formula & case & method & remark & adsorption energy (negative if bound) [eV] \\
\hline
tetramethylethylenediamine adsorbed on α-cristobalite SiO2(101) with 4.9 single silanols per nm² & non-dissociative adsorption, θ = 0.61 nm⁻² & RPBE-D3//r2SCAN+rVV10 & the same calculation in r2SCAN+rVV10 missed its lab check & -1.34 \\